r²SCAN+rVV10 run on C7H7BrN2O in P-1, no. 2 finished: per-atom electron population of the occupied N(2p) states = 3.2, normalized first moment of the occupied N 2p projected density of states about the VBM = -6.32 eV, per-atom electron population of the occupied Br(4p) states = 5.7, normalized first moment of the occupied Br 4p projected density of states about the VBM = -0.30 eV